First-principles data

## LaPd (space group Pnma)
DFT-r2SCAN results
density: 7.98 g/cm³
energy above competing phases: -55 meV/atom
cohesive energy: 4.86 eV/atom
states at Fermi level: 0.64 per eV per atom

## Cr2TiSnO8 (space group Imm2)
r2SCAN+U results
density: 5.31 g/cm³
states at Fermi level: 0.025 per eV per atom

## ThS2 (space group P63mc)
r2SCAN+rVV10 results
density: 5.73 g/cm³
energy above competing phases: 192 meV/atom
cohesive energy: 6.31 eV/atom
experiment: ThS2 (Pnma): density 7.3 g/cm³ (pycnometry), cohesive energy 6.15 eV per atom (heats of formation)

## YbBeSi (space group P63/mmc)
DFT-r2SCAN results
density: 6.62 g/cm³
cohesive energy: 4.02 eV/atom
states at Fermi level: 1.44 per eV per atom

## Lu3Ni3Pb4 (space group I-43d)
DFT-r2SCAN results
density: 11.71 g/cm³
energy above competing phases: 81 meV/atom
cohesive energy: 4.13 eV/atom
states at Fermi level: 0.84 per eV per atom

## ZrTiAl (space group P63/mmc)
DFT-r2SCAN results
density: 4.96 g/cm³
energy above competing phases: 38 meV/atom
cohesive energy: 5.01 eV/atom
states at Fermi level: 0.94 per eV per atom

## Li2Pd (space group P6/mmm)
DFT-r2SCAN results
density: 4.82 g/cm³
energy above competing phases: -30 meV/atom
cohesive energy: 2.76 eV/atom
states at Fermi level: 0.23 per eV per atom

## RbGeTaS5 (space group P-1)
r2SCAN+rVV10 results
density: 4.19 g/cm³
energy above competing phases: -19 meV/atom
cohesive energy: 4.58 eV/atom
experiment: RbGeTaS5 (triclinic): density 4.149 g/cm³ (calculated from X-ray cell)

## Cs2KFe3F12 (space group C2/m)
DFT-r2SCAN results
density: 3.86 g/cm³
energy above competing phases: 1 meV/atom
cohesive energy: 4.32 eV/atom

## Mn2BeB2 (space group Cmcm)
DFT-r2SCAN results
density: 5.45 g/cm³
energy above competing phases: 179 meV/atom
cohesive energy: 4.75 eV/atom
states at Fermi level: 0.33 per eV per atom

## KMg4Bi3 (space group Cmcm)
DFT-PBE results
density: 4.85 g/cm³
energy above competing phases: -19 meV/atom
cohesive energy: 2.15 eV/atom

## Li2CuAuTe2 (space group P-4m2)
DFT-r2SCAN results
density: 6.66 g/cm³
energy above competing phases: 180 meV/atom
cohesive energy: 2.96 eV/atom

## cesium manganese trichloride (CsMnCl3) (space group R-3m)
DFT-PBE results
density: 3.38 g/cm³
energy above competing phases: 7 meV/atom
cohesive energy: 3.32 eV/atom
experiment: density 3.49 g/cm³ (CsMnCl3 I (rhombohedral, 9-layer), X-ray density)

## NaNi4Sb2 (space group R-3m)
DFT-r2SCAN results
density: 6.81 g/cm³
energy above competing phases: 24 meV/atom
cohesive energy: 3.75 eV/atom
states at Fermi level: 0.65 per eV per atom

## LiBr·H2O (space group Pmma)
DFT-PBE results
density: 2.62 g/cm³
energy above competing phases: -1 meV/atom
cohesive energy: 3.39 eV/atom
experiment: LiBr(H2O) (phase not stated): density 2.51 g/cm³

## Ca2MgP2 (space group Pmmn)
DFT-r2SCAN results
density: 2.37 g/cm³
energy above competing phases: 66 meV/atom
cohesive energy: 3.71 eV/atom

## Mn3F8 (space group P2)
r2SCAN+U results
density: 3.67 g/cm³
energy above competing phases: 24 meV/atom

## LaCo2 (space group I41/amd)
DFT-r2SCAN results
density: 7.30 g/cm³
energy above competing phases: 101 meV/atom
cohesive energy: 4.40 eV/atom
states at Fermi level: 0.76 per eV per atom

## LuAl3O6 (space group R3)
DFT-r2SCAN results
density: 6.14 g/cm³
energy above competing phases: 112 meV/atom
cohesive energy: 6.58 eV/atom

## AgCdVO4 (space group Cmcm)
DFT-r2SCAN results
density: 5.89 g/cm³
energy above competing phases: -20 meV/atom
cohesive energy: 4.61 eV/atom

## Cs3Au3Sb2 (space group R-3m)
r2SCAN+rVV10 results
density: 7.13 g/cm³
cohesive energy: 2.97 eV/atom

## CaCu4P2 (space group R-3m)
DFT-PBE results
density: 5.61 g/cm³
energy above competing phases: 42 meV/atom
cohesive energy: 3.70 eV/atom
states at Fermi level: 0.21 per eV per atom

## MnPt3Si (space group P4/nmm)
DFT-r2SCAN results
density: 14.64 g/cm³
energy above competing phases: 16 meV/atom
cohesive energy: 5.74 eV/atom
states at Fermi level: 0.25 per eV per atom

## LuYCr2O8 (space group I-4m2)
r2SCAN+U results
density: 5.33 g/cm³
energy above competing phases: 6 meV/atom

## La2Bi2Ti3O12 (space group I4/mmm)
DFT-r2SCAN results
density: 7.12 g/cm³
energy above competing phases: 2 meV/atom
cohesive energy: 6.17 eV/atom

## Cs2TlBiF6 (space group Fm-3m)
DFT-r2SCAN results
density: 5.62 g/cm³
cohesive energy: 3.70 eV/atom

## Zr2Hg (space group I4/mmm)
DFT-r2SCAN results
density: 9.46 g/cm³
energy above competing phases: 30 meV/atom
cohesive energy: 4.14 eV/atom
states at Fermi level: 0.97 per eV per atom

## InCrBr3 (space group P21/c)
r2SCAN+rVV10 results
density: 4.80 g/cm³
energy above competing phases: 3 meV/atom
cohesive energy: 3.05 eV/atom

## AA-stacked graphite (carbon)
r2SCAN+D3 results
density: 2.15 g/cm³
energy above competing phases: 10 meV/atom
states at Fermi level: 0.01 per eV per atom
experiment: C (phase not stated): density 3.52 g/cm³ (denser of two forms listed)

## CaPt6B3 (space group P-6m2)
DFT-r2SCAN results
density: 13.27 g/cm³
energy above competing phases: 20 meV/atom
cohesive energy: 6.00 eV/atom
states at Fermi level: 0.31 per eV per atom

## MgMn(OH)6 (space group R3)
r2SCAN+rVV10 results
density: 2.94 g/cm³
energy above competing phases: 21 meV/atom
cohesive energy: 4.17 eV/atom

## BaGe7P12 (space group R-3)
r2SCAN+rVV10 results
density: 3.93 g/cm³
energy above competing phases: -32 meV/atom
cohesive energy: 3.89 eV/atom